tetragonal VCrMoMn3 (I4/mmm, No. 139) by SevenNet-l3i5 (machine-learned potential) (remark: doubtful: the cell and its end members may not have kept one structure) -> excess enthalpy over a mechanical mixture of P4/mmm VCr2Mn3 and P4/mmm VMo2Mn3 -39.86 meV/atom